MACE-MPA-0 (machine-learned potential) run on Rh3Mn2Mg (space group #123) (remark: without LO-TO splitting) finished: ω_max(Γ) = 303 1/cm